Calculated properties

Calculations on the Σ11(113) Ir GB co-doped with H (interstitial positions 1 and 2), P (large-volume substitutional site) and Si (small-volume substitutional site) in a 2-fold cell with PET-MAD (a learned potential) yield a mean segregation energy ΔE_seg per point defect of -0.436 eV, an interfacial energy of the grain boundary of -0.685 J/m2 and an excess volume of 1.45 Å.
With PET-MAD (a learned potential), we obtain for a Σ13(510) grain boundary in Ir, second form, with Cl in hole 1 and Cl for its roomy atom a mean segregation energy ΔE_seg per point defect of -3.38 eV and an excess volume of 1.31 Å.
Calculations on a (10-11) grain boundary in Ru with its roomy atom taken out and its tight atom taken out with PET-MAD (a learned potential) yield a mean segregation energy ΔE_seg per point defect of -2.26 eV, an interfacial energy of the grain boundary of 0.4 J/m2 and an excess volume of 0.0715 Å.
With PET-MAD (a learned potential), we obtain for a Σ13(510) GB in Mo with B_i (site 1) + B_i (site 3) a mean segregation energy ΔE_seg per point defect of -1.72 eV, an interfacial energy of the grain boundary of -0.492 J/m2 and an excess volume of 0.625 Å.
Calculations on a (10-11) grain boundary in Ru with C in hole 1 and S for its roomy atom with r²SCAN (relaxing) yield a mean segregation energy ΔE_seg per point defect of -0.744 eV, an interfacial energy of the grain boundary of -1.22 J/m2, an excess volume of 1.77 Å and a specific grain boundary resistance of 1.070 fΩ m².
Calculations on a Σ11(332) grain boundary in Cu with S for its roomy atom with PET-MAD (a learned potential) yield a mean segregation energy ΔE_seg per point defect of -0.116 eV, an interfacial energy of the grain boundary of 0.707 J/m2 and an excess volume of 0.772 Å.
Calculations on Ir Σ11(113) with S_Ir at the tight GB site (cell ×2) with PET-MAD (a learned potential) yield a mean segregation energy ΔE_seg per point defect of -0.353 eV, an interfacial energy of the grain boundary of 0.221 J/m2 and an excess volume of 0.787 Å.
With PET-MAD (a learned potential), we obtain for the Cl-decorated (10-14) grain boundary of Ru (interstitial site no. 2) a mean segregation energy ΔE_seg per point defect of -2.02 eV, an interfacial energy of the grain boundary of 0.38 J/m2 and an excess volume of 0.611 Å.